Simulation summary

| formula | symmetry | system | method | remark | result |
|---|---|---|---|---|---|
| diamond cubic Si | Fd-3m | As on Si's site next to interstitial F, in its lowest form at each charge | HSE06 hybrid DFT | the pair may not be bound | change in charged-state formation energy at E_F = VBM, q = +2, hydrostatic ΔV/V = -1.5% 149 meV; change in charged-state formation energy at E_F = VBM, q = +2, hydrostatic ΔV/V = +1.5% -144 meV; ΔE_f at -2% biaxial strain in the (001) plane, lowest-energy defect orientation, q = +2, E_F = E_VBM 431 meV; ΔE_f at +2% biaxial strain in the (001) plane, lowest-energy defect orientation, q = +2, E_F = E_VBM 86 meV; change in defect formation energy at -1% strain under uniaxial stress along [110] for charge state +2, most favorable orientation, Fermi level at the VBM 160 meV; change in defect formation energy at +1% strain under uniaxial stress along [110] for charge state +2, most favorable orientation, Fermi level at the VBM -23 meV |
| fluorite CaF₂ | - | Ca-site Na, most favourable atomic arrangement for each defect charge | HSE06 hybrid DFT | the supercell may bias an open shell's anisotropy; not checked against measurements | change in defect formation energy at -1.5% volumetric strain under hydrostatic deformation, charge state 0 29 meV; change in defect formation energy at +1.5% volumetric strain under hydrostatic deformation, charge state 0 -34 meV; change in defect formation energy at -2% biaxial strain in the (001) plane, most favorable orientation, charge state 0 -7 meV; change in defect formation energy at +2% biaxial strain in the (001) plane, most favorable orientation, charge state 0 -167 meV; E_form(ε = -1%) − E_form(ε = 0), uniaxial σ ∥ [110], q = 0, lowest-energy orientation 0 meV; E_form(ε = +1%) − E_form(ε = 0), uniaxial σ ∥ [110], q = 0, lowest-energy orientation -21 meV |
| InGaZnO4 | P2/m | Li on Zn's site next to Sn on In's site, with its cations ordered, in its lowest form at each charge | HSE06 hybrid DFT | the pair may not be bound; the supercell may bias an open shell's anisotropy; not checked against measurements | change in charged-state formation energy at E_F = VBM, q = +1, hydrostatic ΔV/V = -1.5% -16 meV; change in charged-state formation energy at E_F = VBM, q = +1, hydrostatic ΔV/V = +1.5% 6 meV; formation energy at +2% (001) biaxial strain relative to the unstrained crystal, charge state +1, Fermi level at the valence band maximum 164 meV; ΔE_f (q = +1, E_F = E_VBM) at -1% strain under uniaxial stress along [100] -19 meV; ΔE_f (q = +1, E_F = E_VBM) at +1% strain under uniaxial stress along [100] 20 meV |
| 4H-SiC | P63mc | B on C's site next to B on Si's site, in its lowest form at each charge | HSE06 hybrid DFT | not checked against measurements | change in charged-state formation energy at E_F = VBM, q = -1, hydrostatic ΔV/V = -1.5% -30 meV; change in charged-state formation energy at E_F = VBM, q = -1, hydrostatic ΔV/V = +1.5% 24 meV; formation energy at -2% (001) biaxial strain relative to the unstrained crystal, charge state -1, Fermi level at the valence band maximum -212 meV; formation energy at +2% (001) biaxial strain relative to the unstrained crystal, charge state -1, Fermi level at the valence band maximum -42 meV; change in defect formation energy at -1% strain under uniaxial stress along [100] for charge state -1, most favorable orientation, Fermi level at the VBM -102 meV; change in defect formation energy at +1% strain under uniaxial stress along [100] for charge state -1, most favorable orientation, Fermi level at the VBM -35 meV |
| c-In₂O₃ | - | vacancy on the O sublattice neighboring O-site N, most favourable atomic arrangement for each defect charge | HSE06 hybrid DFT | not checked against measurements | change in charged-state formation energy at E_F = VBM, q = +1, hydrostatic ΔV/V = -1.5% 65 meV; change in charged-state formation energy at E_F = VBM, q = +1, hydrostatic ΔV/V = +1.5% -70 meV; ΔE_f at -2% biaxial strain in the (001) plane, lowest-energy defect orientation, q = +1, E_F = E_VBM 52 meV; ΔE_f at +2% biaxial strain in the (001) plane, lowest-energy defect orientation, q = +1, E_F = E_VBM -139 meV; change in defect formation energy at -1% strain under uniaxial stress along [110] for charge state +1, most favorable orientation, Fermi level at the VBM 0 meV; change in defect formation energy at +1% strain under uniaxial stress along [110] for charge state +1, most favorable orientation, Fermi level at the VBM -39 meV |
| m-ZrO₂ | - | Zr-site As, most favourable atomic arrangement for each defect charge | HSE06 hybrid DFT | not checked against measurements | change in charged-state formation energy at E_F = VBM, q = -1, hydrostatic ΔV/V = -1.5% 119 meV; change in charged-state formation energy at E_F = VBM, q = -1, hydrostatic ΔV/V = +1.5% -99 meV; formation energy at -2% (001) biaxial strain relative to the unstrained crystal, charge state -1, Fermi level at the valence band maximum 193 meV; formation energy at +2% (001) biaxial strain relative to the unstrained crystal, charge state -1, Fermi level at the valence band maximum -203 meV; ΔE_f (q = -1, E_F = E_VBM) at -1% strain under uniaxial stress along [100] 82 meV; ΔE_f (q = -1, E_F = E_VBM) at +1% strain under uniaxial stress along [100] -84 meV |
| cubic BN | F4̄3m | vacancy on the B sublattice neighboring N-site O, most favourable atomic arrangement for each defect charge | HSE06 hybrid DFT | not checked against measurements | change in defect formation energy at -1.5% volumetric strain under hydrostatic deformation, charge state 0 20 meV; change in defect formation energy at +1.5% volumetric strain under hydrostatic deformation, charge state 0 -30 meV; change in defect formation energy at -2% biaxial strain in the (001) plane, most favorable orientation, charge state 0 -13 meV; change in defect formation energy at +2% biaxial strain in the (001) plane, most favorable orientation, charge state 0 -109 meV; E_form(ε = -1%) − E_form(ε = 0), uniaxial σ ∥ [110], q = 0, lowest-energy orientation -25 meV; E_form(ε = +1%) − E_form(ε = 0), uniaxial σ ∥ [110], q = 0, lowest-energy orientation -47 meV |
| Mo | Im-3m | vacancy of Mo | GGA-PBEsol | this method missed its lab check | formation energy relative to the unstrained crystal at -1.5% hydrostatic volume strain -165 meV; formation energy relative to the unstrained crystal at +1.5% hydrostatic volume strain 147 meV; change in defect formation energy at -2% biaxial strain in the (110) plane -299 meV; change in defect formation energy at +2% biaxial strain in the (110) plane 164 meV; change in defect formation energy at -1% strain under uniaxial stress along [100] -59 meV; change in defect formation energy at +1% strain under uniaxial stress along [100] 43 meV |
| HfO2 | Pca21 | N on O's site next to Si on Hf's site, in its lowest form at each charge | HSE06 hybrid DFT | not checked against measurements | change in charged-state formation energy at E_F = VBM, q = -1, hydrostatic ΔV/V = -1.5% 72 meV; change in charged-state formation energy at E_F = VBM, q = -1, hydrostatic ΔV/V = +1.5% -81 meV; formation energy at -2% (001) biaxial strain relative to the unstrained crystal, charge state -1, Fermi level at the valence band maximum 120 meV; formation energy at +2% (001) biaxial strain relative to the unstrained crystal, charge state -1, Fermi level at the valence band maximum -264 meV; ΔE_f (q = -1, E_F = E_VBM) at -1% strain under uniaxial stress along [100] 36 meV; ΔE_f (q = -1, E_F = E_VBM) at +1% strain under uniaxial stress along [100] -49 meV |
| B2 RuAl | Pm3̄m | Al-site Ta | GGA-PBEsol | not checked against measurements | formation energy relative to the unstrained crystal at -1.5% hydrostatic volume strain 104 meV; formation energy relative to the unstrained crystal at +1.5% hydrostatic volume strain -96 meV; change in defect formation energy at -2% biaxial strain in the (001) plane 170 meV; change in defect formation energy at +2% biaxial strain in the (001) plane -108 meV; change in defect formation energy at -1% strain under uniaxial stress along [100] 27 meV; change in defect formation energy at +1% strain under uniaxial stress along [100] -21 meV |
| B20 CoSi | P2₁3 | Si-site Ge | GGA-PBEsol | a doubtful electronic state; not checked against measurements | formation energy relative to the unstrained crystal at -1.5% hydrostatic volume strain 62 meV; formation energy relative to the unstrained crystal at +1.5% hydrostatic volume strain -60 meV; change in defect formation energy at -2% biaxial strain in the (001) plane 104 meV; change in defect formation energy at +2% biaxial strain in the (001) plane -93 meV; change in defect formation energy at -1% strain under uniaxial stress along [100] 18 meV; change in defect formation energy at +1% strain under uniaxial stress along [100] -17 meV |
| corundum (Al₂O₃) | - | Al-site Y, most favourable atomic arrangement for each defect charge | HSE06 hybrid DFT | the supercell may bias an open shell's anisotropy; not checked against measurements | change in charged-state formation energy at E_F = VBM, q = +1, hydrostatic ΔV/V = -1.5% 345 meV; change in charged-state formation energy at E_F = VBM, q = +1, hydrostatic ΔV/V = +1.5% -340 meV; formation energy at -2% (001) biaxial strain relative to the unstrained crystal, charge state +1, Fermi level at the valence band maximum 896 meV; formation energy at +2% (001) biaxial strain relative to the unstrained crystal, charge state +1, Fermi level at the valence band maximum -723 meV; change in defect formation energy at -1% strain under uniaxial stress along [100] for charge state +1, most favorable orientation, Fermi level at the VBM 133 meV; change in defect formation energy at +1% strain under uniaxial stress along [100] for charge state +1, most favorable orientation, Fermi level at the VBM -142 meV |
| CuAu-I ordered InGaAs2 | P-4m2 | vacancy of In, an ordered alloy, in its lowest form at each charge | HSE06 hybrid DFT | not checked against measurements | change in charged-state formation energy at E_F = VBM, q = -1, hydrostatic ΔV/V = -1.5% -172 meV; change in charged-state formation energy at E_F = VBM, q = -1, hydrostatic ΔV/V = +1.5% 148 meV; formation energy at -2% (001) biaxial strain relative to the unstrained crystal, charge state -1, Fermi level at the valence band maximum -586 meV; change in defect formation energy at -1% strain under uniaxial stress along [100] of the tetragonal cell for charge state -1, most favorable orientation, Fermi level at the VBM -171 meV; change in defect formation energy at +1% strain under uniaxial stress along [100] of the tetragonal cell for charge state -1, most favorable orientation, Fermi level at the VBM 82 meV |
| MgO | Fm-3m | N on O's site next to a vacancy of O, in its lowest form at each charge | HSE06 hybrid DFT | the supercell may bias an open shell's anisotropy; not checked against measurements | change in defect formation energy at -1.5% volumetric strain under hydrostatic deformation, charge state 0 87 meV; change in defect formation energy at +1.5% volumetric strain under hydrostatic deformation, charge state 0 -89 meV; change in defect formation energy at -2% biaxial strain in the (001) plane, most favorable orientation, charge state 0 123 meV; change in defect formation energy at +2% biaxial strain in the (001) plane, most favorable orientation, charge state 0 -181 meV; E_form(ε = -1%) − E_form(ε = 0), uniaxial σ ∥ [110], q = 0, lowest-energy orientation 23 meV; E_form(ε = +1%) − E_form(ε = 0), uniaxial σ ∥ [110], q = 0, lowest-energy orientation -43 meV |
| tetragonal ZrSiO₄ | I4₁/amd | O-site F, most favourable atomic arrangement for each defect charge | HSE06 hybrid DFT | not checked against measurements | change in charged-state formation energy at E_F = VBM, q = +1, hydrostatic ΔV/V = -1.5% 25 meV; change in charged-state formation energy at E_F = VBM, q = +1, hydrostatic ΔV/V = +1.5% -26 meV; formation energy at -2% (001) biaxial strain relative to the unstrained crystal, charge state +1, Fermi level at the valence band maximum 36 meV; formation energy at +2% (001) biaxial strain relative to the unstrained crystal, charge state +1, Fermi level at the valence band maximum -29 meV; change in defect formation energy at -1% strain under uniaxial stress along [100] for charge state +1, most favorable orientation, Fermi level at the VBM -21 meV; change in defect formation energy at +1% strain under uniaxial stress along [100] for charge state +1, most favorable orientation, Fermi level at the VBM -39 meV |
| GaP | - | Ga-site Cu, most favourable atomic arrangement for each defect charge | HSE06 hybrid DFT | not checked against measurements | change in charged-state formation energy at E_F = VBM, q = -2, hydrostatic ΔV/V = -1.5% -39 meV; change in charged-state formation energy at E_F = VBM, q = -2, hydrostatic ΔV/V = +1.5% 34 meV; ΔE_f at -2% biaxial strain in the (001) plane, lowest-energy defect orientation, q = -2, E_F = E_VBM -229 meV; ΔE_f at +2% biaxial strain in the (001) plane, lowest-energy defect orientation, q = -2, E_F = E_VBM -230 meV; change in defect formation energy at -1% strain under uniaxial stress along [110] for charge state -2, most favorable orientation, Fermi level at the VBM -135 meV; change in defect formation energy at +1% strain under uniaxial stress along [110] for charge state -2, most favorable orientation, Fermi level at the VBM -55 meV |